{"formula": "rutile TiO2", "sg": "P42/mnm", "case": "Cu on Ti's site, charge +2, spin 5/2, about C1 symmetry, nucleus: Ti with 6 O at 1.82 to 2.13 Å, 3.19 Å from the atom with the most spin", "xc": "PBEsol on HSE06 geometries", "remark": "hardly checked against measurements for such a metal; a lower, rearranged state exists; not a gapped ground state in this method", "isotropic ⁴⁷Ti hyperfine coupling a [MHz]": 1.20, "axial ⁴⁷Ti hyperfine coupling b (A∥ = a + 2b) [MHz]": -0.04}